Calculated properties

tetragonal LaCo$_2$BP (I4mm, #107), K incorporated on the La sublattice, substituted fraction x = 1/5
functional: DFT-LDA
DOS near E$_F$ (about ±0.4 eV): 0.587 states/eV per atom

tetragonal In$_2$Ga$_3$Sb$_5$ (I$\bar{4}$m2, #119)
functional: DFT-LDA
theoretical HOMO-LUMO energy gap ΔE$_{HL}$: 0.000 eV

trigonal PtNi$_2$Al$_3$ (P$\bar{3}$m1, #164)
functional: TM
remark: doubtful: it includes the strain energy of another functional's geometry
formation energy from the elements: -0.7 eV atom⁻¹

tetragonal Ca$_2$Ir$_4$Ga$_3$Al (P$\bar{4}$m2, #115), Zn incorporated on the Ga sublattice (4-fold site), substituted fraction x = 1/12
functional: MACE-MPA-0 (machine-learned potential)
energy of substitution: 0.7 eV

trigonal W$_2$Al (P$\bar{3}$m1, #164)
functional: r2SCAN meta-GGA
DOS near E$_F$ (about ±0.2 eV): 0.469 states/eV per atom
⟨v$_F$⟩: 6.205 10⁵ m/s

rhombohedral Li$_4$SrAs$_2$ (R$\bar{3}$m, #166)
functional: HSE06 hybrid DFT
theoretical widest DOS gap near the Fermi level E$_F$: 1.492 eV
theoretical HOMO-LUMO energy gap ΔE$_{HL}$: 1.492 eV

Ca2RhPd3Ge4 (P-4m2), neutral Rh vacancy, 40-atom cell
functional: r2SCAN meta-GGA
avg. 1NN radial relaxation around the defect (+ outward, − inward): -0.033 angstrom
maximum host-atom displacement: 0.084 angstrom

Sc2Ge2O7 (Fd-3m)
functional: r2SCAN meta-GGA
median optical excitation energy: 8.696 eV

Nb6Mo5Mn (Immm), (001) surface, 20.2 Å film
functional: DFT (PBEsol)
electron work function: 4.6 eV

SnPt$_3$S$_8$, neutral Sn-on-Pt antisite (site 1 of 2) in a sheet, 36-atom host supercell, chemical potentials taken from the elemental phases
functional: PET-MAD-S 1.6 (machine-learned potential)
formation energy E$_f$: -0.2 eV

trigonal Nb$_8$CN$_3$ (P$\bar{3}$m1, #164), neutral C vacancy, 48-atom supercell
functional: r2SCAN meta-GGA
avg. 1NN radial relaxation around the defect (+ outward, − inward): 0.030 angstrom
maximum host-atom displacement: 0.030 angstrom

orthorhombic Pt$_4$CuAl$_3$ (Fmmm, #69), (100)-oriented surface, 4.0 Å thick film
functional: DFT (PBEsol)
surface formation energy: 1.9 J m⁻²

CaTaIr (P4/nmm), (101) surface, 15.0 Å film
functional: optPBE-vdW
electron work function: 4.0 eV

monoclinic Zr$_2$PtGe$_2$ (C2/m, #12)
functional: r2SCAN+SOC
remark: doubtful: it includes the strain energy of another functional's geometry
formation energy from the elements: -0.9 eV atom⁻¹

Y5PdIn4 (P4/mmm), (110) surface, 9.9 Å film
functional: DFT-LDA
electron work function: 3.1 eV

powellite (CaMoO$_4$), Na incorporated on the Mo sublattice, substituted fraction x = 1/4
functional: r2SCAN meta-GGA
unit-cell parameter a: 5.246 angstrom
lattice parameter c: 11.64 angstrom
average distance from the dopant site to its 4 nearest neighbors: 2.259 angstrom
relative change in mean atomic volume: 2.942 %